Calculated properties

- BaPd₂P₄ in I4/mmm, #139: r²SCAN ρ_calc 5.64 g/cm3, energy relative to competing phases 19 meV atom⁻¹, atomisation energy per atom 4.16 eV/atom, Fermi-level density of states 0.24 per eV per atom
- ordered TlIn₀.₅Al₀.₅Se₂ in I4̄2m, #121: r2SCAN+rVV10 ρ_calc 6.68 g/cm3, energy relative to competing phases 2 meV atom⁻¹, atomisation energy per atom 3.51 eV/atom
- TiNb₃C₂ in Pm, #6: r2SCAN+rVV10 ρ_calc 7.08 g/cm3, atomisation energy per atom 7.41 eV/atom, Fermi-level density of states 0.30 per eV per atom
- Zn₂GaSe₂ in Pmm2, #25: r2SCAN+rVV10 ρ_calc 5.45 g/cm3, energy relative to competing phases 97 meV atom⁻¹, atomisation energy per atom 2.93 eV/atom, Fermi-level density of states 0.15 per eV per atom
- ZnFeSiO₄ in Imma, #74: r2SCAN+U ρ_calc 5.14 g/cm3, energy relative to competing phases 48 meV atom⁻¹
- Na₂BiO₃ in C2, #5: r²SCAN ρ_calc 6.09 g/cm3, atomisation energy per atom 3.66 eV/atom
- CsBeF₃ in Pnma, #62: PBE ρ_calc 3.36 g/cm3, energy relative to competing phases -13 meV atom⁻¹, atomisation energy per atom 4.73 eV/atom
- RbMnFeS₃ in Ama2, #40: r²SCAN ρ_calc 3.24 g/cm3, energy relative to competing phases 76 meV atom⁻¹, atomisation energy per atom 3.92 eV/atom
- NaAuS in Fddd, #70: r²SCAN ρ_calc 6.14 g/cm3, energy relative to competing phases -16 meV atom⁻¹, atomisation energy per atom 3.27 eV/atom
- Li₅Cr₂H₁₃ in C2/m, #12: PBEsol ρ_calc 1.70 g/cm3
- SrScF5 in Cmcm: r2SCAN+rVV10 ρ_calc 3.40 g/cm3, energy relative to competing phases 94 meV atom⁻¹, atomisation energy per atom 5.73 eV/atom
- LiLaO₂ in P3m1, #156: r2SCAN+rVV10 ρ_calc 4.78 g/cm3, energy relative to competing phases 169 meV atom⁻¹, atomisation energy per atom 5.81 eV/atom